Simulation summary

At the PBEsol ΔSCF on r2SCAN+rVV10 geometries level, a Si atom (in C4H12NSi; bonded to 2 H and N, and to Si of the surface) of the adsorbed product of the step Si-H* + SiH2(NEt2)2 → Si-SiH2(NEt2)* + HNEt2 on hydrogen-passivated Si(100)-2×1 surface with a single H on every dimer atom (coverage 0.85 per nm²) (remark: not checked against measurements; the product may have lower forms) shows a core-level Si 2p3/2 binding-energy shift (relative to Si bonded to 2 H and 2 N in gaseous SiH2(NEt2)2) of -1.16 eV.
According to r2SCAN on PBEsol geometries, a random distribution of Si on the Ru sublattice of ruthenium (Ru) [P6$_{3}$/mmc, No. 194] (12.0 per 100 lattice sites) has a density of states at the Fermi level of 0.80 states/(eV atom).
According to transition-state theory on optB88-vdW//r2SCAN+rVV10 (no better than guessing on published processes), the initial uptake of Mo(C6H6)2 after the inhibitor aniline (100 Pa; a full layer wherever it stays) on bare W(110) vs. amorphous Si$_{3}$N$_{4}$, NH$_{2}$ and NH densities 4.3 and 4.3 nm⁻² (precursor at 10 Pa) (remark: r2SCAN+rVV10 missed its lab check on sticking probabilities; first steps on ideal surfaces, not a film's selectivity; one patch of a glass that a learned potential made; the limits are for a further step that takes 1 s or no time; the slab has a lower form; this approach missed its lab check on selectivity; uptake on Si3N4 may be too low; uptake on W(110) is rough) has a lower limit of log10 of the uptake rate on W(110) over that on Si3N4 (150 °C) of 6.2, a lower limit of log10 of the uptake rate on W(110) over that on Si3N4 (250 °C) of 5.1, a lower limit of log10 of the uptake rate on W(110) over that on Si3N4 (350 °C) of 4.4, a upper limit of log10 of the uptake rate on W(110) over that on Si3N4 (150 °C) of 8.7, a upper limit of log10 of the uptake rate on W(110) over that on Si3N4 (250 °C) of 7.0 and a upper limit of log10 of the uptake rate on W(110) over that on Si3N4 (350 °C) of 5.8.
According to RPBE//rev-vdW-DF2, the reaction SiH2Cl2* → SiHCl2* + H* on Si/Ti-terminated Ti5Si3(0001) (remark: not checked against measurements; its magnetic state may differ from rev-vdW-DF2's; the program warned about an electronic state) has a reaction energy (each species adsorbed separately) of -1.01 eV.
At the r2SCAN+rVV10 level, polar orthorhombic ZrO$_{2}$ (space group 29) with a cation-site Ge fraction of 6.25% (clamped to the polar phase's (111) plane at 0% biaxial strain, in its own lowest orientation, one quasi-random Zr30Ge2O64 cell) (remark: not checked against measurements) shows a shortest edge of the pseudocubic cell of 5.032 Å, a middle edge of the pseudocubic cell of 5.061 Å and a longest edge of the pseudocubic cell of 5.305 Å.
At the LAK on r2SCAN geometries level, an O atom (bonded to 3 Ga; 3.14 Å from the defect) at interstitial H (charge +1; as a hydroxyl; nearest metals Ga at 2.2 Å, Ga at 2.3 Å, Ga at 2.6 Å, Ga at 2.8 Å and Ga at 3.4 Å) in a-Ga-Zn-O (cation ratio Ga:Zn = 2:1) (remark: such values missed their lab check; a learned potential made the glass) shows a quadrupole coupling C_Q of ¹⁷O of 3.87 MHz.
According to DD-r2SCAN, a Cr substitutional on Ga (CrGa) in IGZO (InGaZnO$_{4}$) [P2/m, No. 10] (with its cations ordered, in its lowest form at each charge) (remark: not checked against measurements) has a relaxation volume (charge +2, Fermi level at the valence band top) of 4.4 Å³ and a relaxation volume (charge +2, Fermi level at the conduction band bottom) of 11.8 Å³.
According to r2SCAN+rVV10, a surface Si atom (bonded to 3 O, and to C of the adsorbate; 1.4 Å below the adsorbate-free surface's top heavy atom) beside reacted InMe3 (split into C2H6In (on O) and CH3 (on Si)) on dried amorphous SiO2, with strained, exposed Si and 1.4 free OH per nm² (coverage 0.69 per nm²) (remark: one small patch, and a learned potential made the glass; the surface is metastable, as it has a lower form; other products may be lower) has a shortest bond length Si-O of 1.62 Å, a longest bond length Si-O of 1.64 Å and a bond length Si-C (to the adsorbate) of 1.84 Å.